Computed values

Compound & Symmetry & Case & Method & Remark & Result \\
\hline
Y2In & P63/mmc & (10-10) surface, 4.6 Å film & PBEsol & - & density of states within about 0.2 eV of the Fermi energy 1.211 states/eV per atom \\
cubic ScAg$_{2}$Al & Fm$\bar{3}$m & - & WC & - & density of states within about 0.2 eV of the Fermi energy 0.392 states/eV per atom; Fermi velocity averaged over the Fermi surface 6.102 10⁵ m/s \\
tetragonal InGaBi$_{2}$(001) surface & P$\bar{4}$m2 & 4.8 Å film & PBEsol & doubtful & density of states within about 0.2 eV of the Fermi energy 0.305 states/eV per atom \\
orthorhombic Ti$_{2}$GaSi(010) surface & Pmc2$_{1}$ & 5.1 Å film & PBE & - & density of states within about 0.2 eV of the Fermi energy 1.153 states/eV per atom \\
monoclinic TiTaSi$_{4}$(010) surface & P2/c & 8.6 Å film & r2SCAN & - & density of states within about 0.2 eV of the Fermi energy 0.576 states/eV per atom \\
Ti4S4TeSe3 & P3m1 & sheet, 3 layers & RPBE & - & density of states within about 0.2 eV of the Fermi energy 0.263 states/eV per atom \\
tetragonal HfNi$_{2}$Si$_{2}$(100) surface & I4/mmm & 5.6 Å film & r2SCAN & - & density of states within about 0.2 eV of the Fermi energy 0.680 states/eV per atom \\
monoclinic Pt$_{2}$GeSi(010) surface & P2$_{1}$/m & 7.4 Å film & LDA & - & density of states within about 0.2 eV of the Fermi energy 0.388 states/eV per atom \\
Co2Al5 & C2/m & (100) surface, 8.4 Å film & optB88-vdW & - & density of states within about 0.2 eV of the Fermi energy 0.413 states/eV per atom \\
fcc Th(110) surface & - & 10.5 Å film & WC & - & density of states within about 0.2 eV of the Fermi energy 1.935 states/eV per atom \\
cubic FeIr$_{3}$(111) surface & Pm$\bar{3}$m & 4.3 Å film & revPBE & doubtful & density of states within about 0.2 eV of the Fermi energy 1.958 states/eV per atom \\
TiTaC & - & film, in (11$\bar{2}$0) orientation,, about 9 Å thick & r2SCAN & - & density of states within about 0.2 eV of the Fermi energy 0.697 states/eV per atom \\